InRh7 in Fm-3m; r²SCAN; K0: 248 GPa